Simulation summary

Formula, Space group, Case, Method, Remark, Isotropic ¹⁷O hyperfine coupling a [MHz], Axial ¹⁷O hyperfine coupling b (A∥ = a + 2b) [MHz]
alpha-quartz SiO2, P3221, "Ir on Si's site, charge +2, spin 1/2, about C2 symmetry, nucleus: O with 2 Si at 1.58 to 1.63 Å, 3.89 Å from the atom with the most spin, mean of 2 alike", r2SCAN on HSE06 geometries, in a test radical the isotropic part was over 25% off the all-electron value, -0.54, -1.13
monoclinic HfO2, P21/c, "interstitial Co, charge +1, spin 1, about Ci symmetry, nucleus: O with 4 Hf at 2.16 to 2.26 Å, 3.1 Å from the atom with the most spin, mean of 2 alike", r2SCAN on HSE06 geometries, in a test radical the isotropic part was over 25% off the all-electron value, 0.77, -0.26
α-Al2O3, -, "H–F defect pair (H_i–F_O), charge -1, spin 1/2, about C1 symmetry, nucleus: O with 4 Al at 1.79 to 2.06 Å, 1.88 Å from the atom with the most spin", r2SCAN on HSE06 geometries, this charge is never the stable one; in a test radical the isotropic part was over 25% off the all-electron value, -196, -12.4